Calculated properties

We ran G₀W₀@r2SCAN, before the exciton on ZrMo2O8 (C2/c) and found that its calculated band gap by G0W0, before the exciton is 4.88 eV.
When V₂O₅ (vanadium pentoxide) (Pnma, No. 62) is calculated with G₀W₀@r2SCAN, before the exciton, the calculated band gap by G0W0, before the exciton is 3.70 eV.
We ran G₀W₀@r2SCAN, before the exciton on RbZn4P3 (P4/mmm) and found that its calculated band gap by G0W0, before the exciton is 1.06 eV.
We ran G₀W₀@r2SCAN, before the exciton on calcium ferrite-type CaAl₂O₄ (Pnma, No. 62) and found that its calculated band gap by G0W0, before the exciton is 8.37 eV.
We ran G₀W₀@r2SCAN, before the exciton on KRe2O4F7 (P2/c) and found that its calculated band gap by G0W0, before the exciton is 6.54 eV.
When the strontium bismuth oxide SrBi₂O₆ (P3̄1m, No. 162) is calculated with G₀W₀@r2SCAN, before the exciton, the calculated band gap by G0W0, before the exciton is 3.10 eV.
When Sr₂SiO₄ (strontium orthosilicate) (Pnma, No. 62) is calculated with G₀W₀@r2SCAN, before the exciton, the calculated band gap by G0W0, before the exciton is 6.40 eV.
We ran G₀W₀@r2SCAN, before the exciton on In2Ti2O7 (C2/m) and found that its calculated band gap by G0W0, before the exciton is 5.22 eV.
When HfSe₂Br₂ (C2/m, No. 12) is calculated with G₀W₀@r2SCAN, before the exciton, the calculated band gap by G0W0, before the exciton is 2.51 eV.
We ran G₀W₀@r2SCAN, before the exciton on the hafnium zirconium oxide HfZr₃O₈ (P1, No. 1) and found that its calculated band gap by G0W0, before the exciton is 5.89 eV.
When LiReO2F4 (P-421m) is calculated with G₀W₀@r2SCAN, before the exciton, the calculated band gap by G0W0, before the exciton is 6.73 eV.
We ran G₀W₀@r2SCAN, before the exciton on the yttrium aluminum oxide Y₃AlO₆ (Cmc2₁, No. 36) and found that its calculated band gap by G0W0, before the exciton is 6.77 eV.